Computed values

When C on O's site next to Si on Zr's site in monoclinic ZrO2 (space group P21/c) (charge -1, spin 1/2, on the O site with 4 Zr at a mean 2.21 Å, about C1 symmetry, nucleus: Zr with 6 O at 2.07 to 2.31 Å and 1 C at 2.57 Å, 2.57 Å from the atom with the most spin) is calculated with DD-PBE0 on HSE06 geometries (remark: this charge is never the stable one; the isotropic part is numerically unsure by about 3 MHz; the isotropic part lacks core polarization), the a_iso(⁹¹Zr) is -11.9 MHz.